Simulation summary

P42/nmc-phase HfO2 whose cation sites are 6.25% Gd and whose O sites are 1.56% vacant, the vacancies compensating the dopant, clamped to the polar phase's (001) plane at 0% biaxial strain, in its own lowest orientation, one quasi-random Hf30Gd2O63 cell | r²SCAN+rVV10 (remark: the tetragonal cell is distorted, and is tetragonal only on average) | mean Bader charge of Gd 2.22 e | mean Bader charge of Hf 2.73 e | mean Bader charge of O -1.37 e
pristine Ru(0001), reaction Ru(EtCp)2 → Ru(EtCp)* + EtCp* (Ru(EtCp)2 = bis(ethylcyclopentadienyl)ruthenium), 1.01 nm² cell | optB88-vdW//r²SCAN+rVV10 (remark: r2SCAN+rVV10 missed its lab check on barriers; a higher saddle may lie on the way; a structure isn't fully relaxed; crowded by its periodic images; the adsorbed molecule has a nearly broken bond) | activation barrier (from the adsorbed state) 1.47 eV
amorphous InGaZnO4 cooled from the melt at 3 K/ps, H atom (neighbours Zn at 1.68 Å (which has 4 O), Ga at 2.11 Å (5 O); nearest O at 2.34 and 2.36 Å) with the most spin in its sphere at interstitial H (charge 0; as H on metal; nearest metals Zn at 1.7 Å, Ga at 2.1 Å, Ga at 2.6 Å, In at 2.9 Å and In at 3.3 Å) | r²SCAN (remark: a learned potential made the glass; the structure isn't a minimum in HSE06; this form is never the stable one in HSE06) | isotropic ¹H hyperfine coupling 807 MHz | principal ¹H hyperfine value (smallest in size) 804 MHz | principal ¹H hyperfine value (middle in size) 806 MHz | principal ¹H hyperfine value (largest in size) 811 MHz
N2 adsorbed on the W (110) facet | RPBE//rev-vdW-DF2 (remark: the same calculation in rev-vdW-DF2 missed its lab check on binding energies) | harmonic free energy of adsorption at 10 Pa (200 °C) 0.26 eV | harmonic free energy of adsorption at 10 Pa (300 °C) 0.50 eV | harmonic free energy of adsorption at 10 Pa (400 °C) 0.74 eV